ScGe$_{2}$SbS$_{5}$ [P3m1] by LDA => elastic stiffness coefficient c$_{13}$ 30.14 GPa, elastic stiffness coefficient c$_{33}$ 85.75 GPa, elastic stiffness coefficient c$_{44}$ 34.05 GPa